When the Vac_Na⁰ defect (11-fold site) in Na₃BN₂ (space group P2₁/c) (periodic cell with 24 atoms) is calculated with PBE, the mean outward displacement of first-shell atoms from the defect site is 0.052 Å and the greatest distance moved by any host atom is 0.477 Å. We ran r2SCAN on the Vac_Ga⁰ defect (site 3 of 4) in Ga₄Al₃As₇ (space group R3m) (periodic cell with 56 atoms) and found that its mean outward displacement of first-shell atoms from the defect site is -0.155 Å and its greatest distance moved by any host atom is 0.228 Å.